First-principles data

Compound & Symmetry & Case & Theory & Remark & Result \\
\hline
SnHg4Se5 & I-4 & - & DFT-r2SCAN & without LO-TO splitting & highest Γ-point phonon frequency 165 cm-1 \\
K$_{2}$SrSnS$_{4}$ & #121 & (001) in-plane biaxial strain of -3% & r²SCAN+D3(BJ) & without LO-TO splitting & highest Γ-point phonon frequency 338 cm-1 \\
LiICl2 & P63/mmc & - & PBEsol+D4 & doubtful & one-third of the trace of the high-frequency dielectric tensor 4.204; isotropically averaged refractive index n(λ → ∞) 2.050 \\
MnHfF$_{6}$ & #148 & - & DFT-r2SCAN & - & mean distance to the closest neighbouring atom 2.014 Å; average of the 6 shortest interatomic distances from the Hf site 2.001 Å \\
Nb$_{2}$Ni$_{3}$Co & #166 & under 2.5 GPa & DFT-HSE06 & - & computed energy gap 0.00 eV \\
Ba4BiCl5 & Immm & - & DD-PBE0 & - & computed lowest direct band-gap energy E$_{dir}$ 2.476 eV \\
Y$_{2}$VBiO$_{8}$ & #119 & - & DFT-PBEsol & - & Hill shear modulus 41.34 GPa; VRH-averaged elastic modulus E 111.8 GPa; elastic constant C$_{11}$ 203.0 GPa; elastic constant C$_{12}$ 62.62 GPa; elastic constant C$_{13}$ 86.60 GPa \\
FeF$_{4}$ & #65 & - & MS0 & not the ground state & magnetic moment per atom 0.00 Bohr magnetons per atom \\
SrAl2SnO6 & R3 & - & DFT-HSE06 & - & computed energy gap 4.01 eV \\
Mg2ZnPb3Se3Te3 & Cm & on the lattice of Mg2ZnCd3Se3Te3 & DFT-r2SCAN & - & lowest zone-centre optic mode frequency (negative when imaginary) 32.50 cm-1 \\
ordered TiNbSe$_{0.5}$S$_{0.5}$ & #74 & - & HSE06+D3(BJ) & - & volume 16.2 Å³/atom \\
BaSbAsO$_{6}$ & #149 & - & DD-r²SCANH & - & computed lowest direct band-gap energy E$_{dir}$ 6.788 eV \\
wurtzite MgTe & - & shear strain of +4.5% between the [11-20] and [1-100] directions & HSE06+BSE & - & n at 589 nm including e–h interaction 2.747 \\
LaYCu$_{2}$Ga$_{6}$ & #38 & - & BLYP & - & mean density of states in a window of roughly ±0.2 eV centred on E$_{F}$ 0.319 states/eV per atom \\
TiSi2C3 & P3m1 & - & DFT-HSE06 & without LO-TO splitting & highest Γ-point phonon frequency 849 cm-1 \\
SnTiSiGeO$_{7}$ & #1 & lattice parameters set to SnHfSiGeO$_{7}$ values & MACE-MPA-0 (machine-learned potential) & - & lowest zone-centre optic mode frequency (negative when imaginary) 69.10 cm-1 \\